{"formula": "atomic N adlayer on Ru(10-15)", "case": "1.35 nm² cell", "xc": "rev-vdW-DF2", "mean energy of formation per adsorbate from N2(g) at 0.7 per nm² [eV]": -1.15, "mean energy of formation per adsorbate from N2(g) at 3.0 per nm² [eV]": -0.97, "mean energy of formation per adsorbate from N2(g) at 5.9 per nm² [eV]": -0.81, "mean energy of formation per adsorbate from N2(g) at 8.9 per nm² [eV]": -0.55, "mean energy of formation per adsorbate from N2(g) at 11.8 per nm² [eV]": -0.31}